Calculated properties

[hybrid DFT (HSE06)] As vacancy near the interface of In0.5Ga0.5As strained in-plane to the InP(001) lattice, d_int = 3.7 Å in In0.5Ga0.5As (interface #1), 1NN shell: 2 Ga, 2 In (remark: one site in one model; one charge is only metastable; this method missed its lab check): vertical CTL from q = +1 to q = 0 with respect to the In0.5Ga0.5As VBM = 1.18 eV, lattice relaxation energy following the vertical +1 → 0 transition = 0.40 eV, vertical CTL from q = 0 to q = +1 with respect to the In0.5Ga0.5As VBM = 0.38 eV, lattice relaxation energy following the vertical 0 → +1 transition = 0.41 eV, 1D configuration coordinate offset ΔQ, charge states +1/0 = 6.1 amu^½ Å